Calculated properties

MgO8Cl2 [P2_1/c], S replacing O (S(O)) (site 4 of 4), 1 in 32 by HSE06 hybrid DFT → computed largest energy gap near the Fermi level 5.199 eV, computed E_LUMO − E_HOMO 5.199 eV
HfTiSiGe [P2_1/m] by DFT (PBEsol) → average DOS within approximately ±0.2 eV of the Fermi level 0.376 states/eV per atom